Calculated properties

Q: What does GGA-PBEsol give for the jump of one host Al atom into a neighboring Al vacancy in HfAl (Cmcm) (2.62 Å jump with fractional vector 0, 0.14, 0.5) (remark: not checked against measurements)?
A: The activation barrier for the jump is 0.87 eV.

Task: estimate the GGA-PBEsol result for the exchange of a solute Zn atom with a neighboring W vacancy in W (Im-3m) (migration path of 2.74 Å, initial-to-final site vector (0.5, 0.5, 0.5) in crystal coordinates) (remark: not checked against measurements).
Answer: activation barrier for the jump 0.35 eV

Task: estimate the r²SCAN result for the exchange of a solute Pd atom with a neighboring Mo vacancy in Mo (Im-3m) (migration path of 2.73 Å, initial-to-final site vector (0.5, 0.5, 0.5) in crystal coordinates) (remark: not checked against measurements).
Answer: activation barrier for the jump 0.83 eV

Task: estimate the RPBE result for the exchange of a solute Re atom with a neighboring Al vacancy in Al (Fm-3m) (migration path of 2.83 Å, initial-to-final site vector (0, 0.5, 0.5) in crystal coordinates) (remark: not checked against measurements; may depend on the cell's size).
Answer: activation barrier for the jump 2.12 eV

Task: estimate the RPBE result for the vacancy-mediated Al self-diffusion jump in Al8Mo3 (C2/m) (2.65 Å hop between equivalent Al 4i sites (nearest neighbor Al at 2.65 Å), jump vector (-0.04, -0.5, 0.18) in fractional coordinates, β = 101°) (remark: not checked against measurements).
Answer: activation barrier for the jump 0.51 eV

Task: estimate the GGA-PBEsol result for the jump of one host Si atom into a neighboring Si vacancy in ZrSi2 (Cmcm) (2.39 Å jump with fractional vector 0, -0.1, -0.5, from the 4c Si site whose nearest neighbor is Si at 2.39 Å to an equivalent one) (remark: not checked against measurements).
Answer: activation barrier for the jump 0.34 eV

Task: estimate the r²SCAN result for the exchange of a solute Sn atom with a neighboring Ir vacancy in Ir (Fm-3m) (migration path of 2.72 Å, initial-to-final site vector (0, 0.5, 0.5) in crystal coordinates) (remark: not checked against measurements).
Answer: activation barrier for the jump 0.75 eV

Task: estimate the RPBE result for the vacancy-mediated Ti self-diffusion jump in TiSi2 (Cmcm) (migration path of 3.53 Å, initial-to-final site vector (1, 0, 0) in crystal coordinates) (remark: not checked against measurements).
Answer: activation barrier for the jump 5.14 eV

Q: What does RPBE give for the exchange of a solute Fe atom with a neighboring Au vacancy in Au (Fm-3m) (migration path of 2.92 Å, initial-to-final site vector (0, 0.5, 0.5) in crystal coordinates) (remark: not checked against measurements)?
A: The activation barrier for the jump is 0.56 eV.

Q: What does r²SCAN give for the vacancy-mediated Al self-diffusion jump in ZrAl (Cmcm) (migration path of 3.37 Å, initial-to-final site vector (1, 0, 0) in crystal coordinates) (remark: not checked against measurements; not relaxed in its magnetic state)?
A: The activation barrier for the jump is 2.19 eV.

Q: What does r²SCAN give for the jump of one solute Mn atom into a neighboring Ta vacancy in Ta (Im-3m) (2.86 Å jump with fractional vector 0.5, 0.5, 0.5) (remark: not checked against measurements)?
A: The activation barrier for the jump is 0.83 eV.

Task: estimate the r²SCAN result for the vacancy-mediated Ca self-diffusion jump in CaSi2 (R-3m) (migration path of 3.87 Å, initial-to-final site vector (0, 1, 0) in crystal coordinates) (remark: not checked against measurements).
Answer: activation barrier for the jump 1.22 eV

Task: estimate the r²SCAN result for the jump of one host Hf atom into a neighboring Hf vacancy in HfSi (Pnma) (3.33 Å jump with fractional vector -0.35, 0.5, 0.25) (remark: not checked against measurements).
Answer: activation barrier for the jump 3.41 eV

Task: estimate the r²SCAN result for the vacancy-mediated Cu self-diffusion jump in Cu2Al3 (P-3m1) (migration path of 4.14 Å, initial-to-final site vector (0.33, 0.67, -0.68) in crystal coordinates) (remark: not checked against measurements; the jump passes through an intermediate minimum).
Answer: activation barrier for the jump 1.81 eV

Task: estimate the GGA-PBEsol result for the jump of one host Si atom into a neighboring Si vacancy in PdSi (Pnma) (3.61 Å jump with fractional vector 0.15, -0.5, -0.5) (remark: not checked against measurements).
Answer: activation barrier for the jump 1.24 eV

Q: What does GGA-PBEsol give for the vacancy-mediated Ru self-diffusion jump in Ru2Al3 (I4/mmm) (migration path of 3.02 Å, initial-to-final site vector (0, 0, -0.21) in crystal coordinates) (remark: not checked against measurements)?
A: The activation barrier for the jump is 2.12 eV.

Q: What does r²SCAN give for the exchange of a solute Ir atom with a neighboring Ru vacancy in Ru (P63/mmc) (migration path of 2.64 Å, initial-to-final site vector (0.33, 0.67, 0.5) in crystal coordinates) (remark: not checked against measurements)?
A: The activation barrier for the jump is 2.66 eV.

Q: What does r²SCAN give for the jump of one host Al atom into a neighboring Al vacancy in Cu3Al (Pmmn) (3.63 Å jump with fractional vector -0.5, -0.5, -0.33, with the a axis shorter than b) (remark: not checked against measurements)?
A: The activation barrier for the jump is 3.15 eV.

Task: estimate the RPBE result for the exchange of a solute Ta atom with a neighboring Cu vacancy in Cu (Fm-3m) (migration path of 2.53 Å, initial-to-final site vector (0, 0.5, 0.5) in crystal coordinates) (remark: not checked against measurements; may depend on the cell's size).
Answer: activation barrier for the jump 0.56 eV

Task: estimate the RPBE result for the exchange of a solute Mg atom with a neighboring Ag vacancy in Ag (Fm-3m) (migration path of 2.9 Å, initial-to-final site vector (0, 0.5, 0.5) in crystal coordinates) (remark: not checked against measurements).
Answer: activation barrier for the jump 0.39 eV

Q: What does RPBE give for the vacancy-mediated Pd self-diffusion jump in Pd2Si (P-62m) (Pd(3f) → equivalent Pd(3f), d = 2.97 Å, jump vector (0.26, -0.26, 0) in units of a, b, c) (remark: not checked against measurements; the crystal distorts easily, so it may depend on the cell; may depend on the cell's size)?
A: The activation barrier for the jump is 2.15 eV.

Q: What does r²SCAN give for the vacancy-mediated Al self-diffusion jump in Re2Al (I4/mmm) (migration path of 2.98 Å, initial-to-final site vector (-1, 0, 0) in crystal coordinates) (remark: not checked against measurements)?
A: The activation barrier for the jump is 3.28 eV.

Q: What does RPBE give for the jump of one host Al atom into a neighboring Al vacancy in Al5Mo (R-3c) (2.79 Å jump with fractional vector -0.66, -0.34, 0, from the 18e Al site to an equivalent one) (remark: not checked against measurements)?
A: The activation barrier for the jump is 0.45 eV.

Task: estimate the RPBE result for the vacancy-mediated Rh self-diffusion jump in Rh (Fm-3m) (migration path of 2.69 Å, initial-to-final site vector (0, 0.5, 0.5) in crystal coordinates) (remark: not checked against measurements).
Answer: activation barrier for the jump 1.69 eV